With RPBE on rescaled r2SCAN geometries, we obtain for a self-supporting film (orientation (110), thickness 0.75 nm) of cobalt disilicide (CoSi$_{2}$) in Fm$\bar{3}$m (4-atomic-layer slab, ordered F adsorption on the top side at a coverage of 5 × 10¹⁴ atoms/cm², conduction along [1$\bar{1}$0] at 300 K) (remark: not checked against measurements) a ballistic conductance divided by width (G$_{b}$/W) of 5.52 G₀/nm, a Sharvin conductance per unit area of 0.561 ×10¹⁵ S/m², a per-area ballistic conductance ratio (G/A)/(G/A)_bulk of 0.717, a ratio of electrical conductivity to that of the bulk for a common constant relaxation time of 0.395 and a fraction of the adsorbate-free film's ballistic conductance along the same lattice direction of 0.770.

Calculations on a self-supporting film (orientation (111), thickness 0.73 nm) of molybdenum (Mo) in Im$\bar{3}$m (8-atomic-layer slab, ordered F adsorption on the top side at a coverage of 5.8 × 10¹⁴ atoms/cm², conduction along [10$\bar{1}$] at 300 K) with r2SCAN (remark: not checked against measurements) yield a ballistic conductance divided by width (G$_{b}$/W) of 5.50 G₀/nm, a Sharvin conductance per unit area of 0.585 ×10¹⁵ S/m², a per-area ballistic conductance ratio (G/A)/(G/A)_bulk of 0.509, a ratio of electrical conductivity to that of the bulk for a common constant relaxation time of 0.142 and a fraction of the adsorbate-free film's ballistic conductance along the same lattice direction of 0.762.

With PBEsol on rescaled r2SCAN geometries, we obtain for a self-supporting film (orientation (110), thickness 1.09 nm) of iridium (Ir) in Fm$\bar{3}$m (8-atomic-layer slab, ordered N adsorption on the top side at a coverage of 9.5 × 10¹⁴ atoms/cm², conduction along [001] at 300 K) (remark: not checked against measurements) a ballistic electrical conductance per unit width with a rigid -0.2 eV shift of the Fermi level of 13.2 G₀/nm, a ballistic electrical conductance per unit width with a rigid -0.1 eV shift of the Fermi level of 14.0 G₀/nm, a ballistic electrical conductance per unit width with a rigid +0.1 eV shift of the Fermi level of 14.0 G₀/nm and a ballistic electrical conductance per unit width with a rigid +0.2 eV shift of the Fermi level of 13.5 G₀/nm.

With r2SCAN, we obtain for a self-supporting film (orientation (110), thickness 0.84 nm) of ruthenium monoaluminide (RuAl) in Pm$\bar{3}$m (conduction along [1$\bar{1}$0] at 300 K, 4 atomic planes thick) (remark: not checked against measurements; magnetic here, unlike the bulk, perhaps spuriously; functionals differ widely on its moments) a ballistic electrical conductance per unit width with a rigid -0.2 eV shift of the Fermi level of 9.46 G₀/nm, a ballistic electrical conductance per unit width with a rigid -0.1 eV shift of the Fermi level of 9.63 G₀/nm, a ballistic electrical conductance per unit width with a rigid +0.1 eV shift of the Fermi level of 8.28 G₀/nm and a ballistic electrical conductance per unit width with a rigid +0.2 eV shift of the Fermi level of 8.10 G₀/nm.